DFT (r2SCAN) gives the (10-10) surface plane of La3MnAlS7 (space group P6_3) (top layer a half-occupied layer of Mn, then S, from the bulk band edges) a CBM depth below vacuum of 2.7 eV. DFT (r2SCAN) gives the (101) surface of Ti2Pd2InBi (space group I-42d) (ending in TiBi over Pd and TiIn, from the bulk band edges) a CBM depth below vacuum of 3.8 eV. DFT (r2SCAN) predicts that the (101) surface of Sr4AlTaO8 (space group Cmmm) (ending in Sr4AlTaO8 over Sr4AlTaO8, from the bulk band edges) has a CBM depth below vacuum of 0.6 eV. r²SCAN+rVV10 gives the (011) surface plane of orthorhombic mercury monoxide (top layer O, then 2 Hg, from the bulk band edges) a CBM depth below vacuum of 5.0 eV.